Computed values

- PrFeCo₃Si₄ (space group I4/mmm): r2SCAN G-modulus 109 GPa, tensile modulus 269 GPa
- K₂NaGaAs₂ (space group Ibam): r²SCAN+rVV10 G-modulus 16 GPa, tensile modulus 39 GPa
- Gd₃Au₄Ge₄ (space group Immm): r2SCAN G-modulus 47 GPa, tensile modulus 123 GPa
- GdPtAs (space group P6₃/mmc): r2SCAN G-modulus 48 GPa, tensile modulus 126 GPa
- Eu₂OsIr₃Si₄ (space group P4̄m2): PBE G-modulus 93.9 GPa, tensile modulus 229 GPa
- CePtBi (space group P6₃mc): r2SCAN G-modulus 36 GPa, tensile modulus 93 GPa
- YbMgSi (space group P6̄2m): r2SCAN G-modulus 50.2 GPa, tensile modulus 117 GPa
- Re₂Ni₂BeSi (space group Cmcm): r2SCAN G-modulus 168.1 GPa, tensile modulus 426 GPa
- LuAgS₂ (space group R3̄m): r2SCAN G-modulus 15.6 GPa, tensile modulus 43.7 GPa
- tetragonal Cr₂B: r2SCAN G-modulus 204.7 GPa, tensile modulus 505 GPa
- Li2ScPS (space group P-3m1): r2SCAN G-modulus 46 GPa, tensile modulus 111 GPa
- RbPbI₃ (space group Pnma): r²SCAN+rVV10 G-modulus 8 GPa, tensile modulus 20 GPa